First-principles data

| Compound | Space group | System | observed | Functional | Remark | Result |
|---|---|---|---|---|---|---|
| rutile-type CaBr2 (001) surface | - | 6.6 Å film | - | MACE-MPA-0 (machine-learned potential) | - | γ_surf 0.36 J/m^2 |
| Sn3Te4Se2 | - | sheet | - | PBE | doubtful: the cell and its end members may not have kept one structure | mixing energy relative to isostructural SnTe2 and SnSe2 sheets 5.693 meV/atom |
| CdBr2 | - | 2D sheet | - | vdW-DF-cx | - | conduction band minimum below the vacuum level 3.45 eV |
| half-Heusler TiPtGe | - | Co_Pt defect, 1 in 8 | - | PBE | - | substitution energy E_sub 1.08 eV |
| ZrC | R3m, rhombohedral | v_Zr (q = 0) defect (site 2 of 2), 28-atom cell | - | rev-vdW-DF2 | - | mean outward relaxation of the nearest neighbours around the defect 0.142 Å; maximum host-atom displacement 0.225 Å |
| AlB2P3 | P3m1, trigonal | Zn_Al defect, 1 in 4 | - | PBE+D3 | - | theoretical energy separation between the highest filled and lowest empty states 0.000 eV |
| RuIr2Si6 (100) surface | I4/mmm, tetragonal | 7.9 Å film | - | rVV10 | doubtful: it includes the strain energy of another functional's geometry | γ_surf 1.32 J/m^2 |
| SiC (010) surface | Cm, monoclinic | 4.3 Å film | SiC (phase not stated): mean surface energy = 2.8 J/m² (ceramic) | non-SCC DFTB (tight binding) | - | γ_surf 1.11 J/m^2 |
| Au3Cd | Pm-3m, cubic | v_Cd (q = 0) defect, 32-atom cell | - | PBE | doubtful | D(E) averaged from about 0.4 eV below to about 0.4 eV above E_F 0.338 states/eV per atom |
| LaYO3 (11-20) surface | P-3m1, trigonal | 7.5 Å film | - | PBE+rVV10L | - | conduction band minimum below the vacuum level 1.51 eV |
| La5Sb3 | P6_3/mcm, hexagonal | La_i (q = 0) defect, 32-atom cell | - | PBE | - | D(E) averaged from about 0.4 eV below to about 0.4 eV above E_F 1.061 states/eV per atom |
| Pb3CdSe2Te2 | R3m, rhombohedral | Sb_Se defect (next to 6 Pb), 12.5% Sb | - | PBEsol | - | cell length a 4.355 Å; unit cell dimension c 42.64 Å; average bond length at the dopant site (6 nearest neighbors) 3.084 Å; relative variation of the volume per atom 0.350 % |